{"compound": "Sr2Au3AlSn4", "space_group": "P-4m2", "method": "r2SCAN", "average interband contribution to Im(ε) in the 800–2500 nm range": 19}
{"compound": "RhSr3Ge3", "space_group": "Cmcm", "method": "r2SCAN", "average interband contribution to Im(ε) in the 800–2500 nm range": 17}
{"compound": "GaZnNb", "space_group": "P4/nmm", "method": "r2SCAN", "average interband contribution to Im(ε) in the 800–2500 nm range": 33}
{"compound": "AuNiV4C2", "space_group": "P-6m2", "method": "r2SCAN", "average interband contribution to Im(ε) in the 800–2500 nm range": 44}
{"compound": "Hf2ZrInB", "space_group": "P4/mmm", "method": "r2SCAN", "average interband contribution to Im(ε) in the 800–2500 nm range": 4.9}
{"compound": "Al2Au7Ag2", "space_group": "Imm2", "method": "r2SCAN", "average interband contribution to Im(ε) in the 800–2500 nm range": 55}
{"compound": "GaPdLa", "space_group": "P-62m", "method": "r2SCAN", "average interband contribution to Im(ε) in the 800–2500 nm range": 38}
{"compound": "PtPdSr2N2", "space_group": "Pmmm", "method": "r2SCAN", "average interband contribution to Im(ε) in the 800–2500 nm range": 8.6}
{"compound": "PtNi", "space_group": "R-3m", "method": "r2SCAN", "average interband contribution to Im(ε) in the 800–2500 nm range": 45}
{"compound": "AlRu6Zr5", "space_group": "Immm", "method": "r2SCAN", "average interband contribution to Im(ε) in the 800–2500 nm range": 24}
{"compound": "MnGdSi", "space_group": "P4/nmm", "method": "r2SCAN", "average interband contribution to Im(ε) in the 800–2500 nm range": 23}
{"compound": "Mg3CaSr3", "space_group": "Cmmm", "method": "r2SCAN", "average interband contribution to Im(ε) in the 800–2500 nm range": 24}